Computed values

Calculations on RuF2Br2 (Cmmm, orthorhombic) with optB88-vdW (remark: not the ground state) yield a volume of 18.9 Å³/atom.

Calculations on SrCu4Sn2 (I4/mcm) with PET-MAD-S 1.6 (machine-learned potential) yield a volume of 18.5 Å³/atom.